Within rev-vdW-DF2//r²SCAN+rVV10, the reaction SiH4(g) + Cl* → H* + SiH3Cl(g) (exchange with a surface group; the two bonds swap partners) at a surface Si atom on Cl-covered Si(111) (1.15 nm² cell) (remark: not checked against measurements) is found to have a transition-state energy relative to the adsorbed state of 1.99 eV, a ΔE_TS with reactants at infinite separation as reference of 1.85 eV, a reverse barrier height with respect to the products in their adsorbed state of 2.10 eV and an overall activation energy, largest rise from any state to a later one, with desorption included of 1.99 eV.
Within optB88-vdW//r²SCAN+rVV10, the reaction Si(OH)(OtBu)3 → C12H27O4Si* + H* (by O-H scission, opening one of the surface's Si-O bonds; Si(OH)(OtBu)3 = tris(tert-butoxy)(hydroxy)silane) on methylated amorphous SiO2 (a model of SiOCH), with 2.8 Si-CH3 and 1.4 OH per nm² (1.45 nm² cell) (remark: r2SCAN+rVV10 missed its lab check on barriers; a lower path may exist; one patch of a glass that a learned potential made; the slab may have a lower form) is found to have a ΔE‡ (from the adsorbed state) of 1.52 eV and a ΔE‡ relative to the separated reactants of 0.16 eV.
Within r²SCAN+rVV10, the reaction Si-H* + Ti(OiPr)4 → Si-Ti(OiPr)3* + iPrOH (ligand exchange on a hydrogen-ended surface) on (2×1)-reconstructed Si0.5Ge0.5(100) surface with each dimer atom capped by a single hydrogen atom (1.22 nm² surface cell) (remark: not checked against measurements; crowded by its periodic images; one random arrangement of the alloy) is found to have a transition-state energy relative to the adsorbed state of 1.23 eV, a ΔE_TS with reactants at infinite separation as reference of 0.42 eV and a reverse barrier height with respect to the products in their adsorbed state of 0.46 eV.
Within r²SCAN+rVV10, the reaction O-H* + MoO2Br2 → O-MoOBr2(OH)* on β-phase Si3N4(0001) covered by 6.0 OH and 6.0 NH per nm² (1.50 nm² supercell) (remark: this method missed its lab check on barriers; a lower path may exist; the slab has a lower form) is found to have a ΔE‡ (from the adsorbed state) of 1.39 eV and a ΔE‡ relative to the separated reactants of 0.57 eV.